Calculated properties

Calculations on an O atom (neighbours Ga at 1.85 Å (which has 4 O), Zn at 1.88 Å (4 O), Zn at 1.91 Å (4 O)) in amorphous Ga-Zn-O with Ga:Zn = 1:5 (no defects, quench #2, broadening = 1 eV, energy calibrated to expt. ZnO peak) with r2SCAN with a full core hole (remark: not checked against measurements; a learned potential made the glass) yield a X-ray absorption cross-section σ at O K-edge peak 1 of 2 of 0.95 Mb and an O K-edge XANES peak height (absolute cross section, 2nd of 2 peaks) of 0.44 Mb.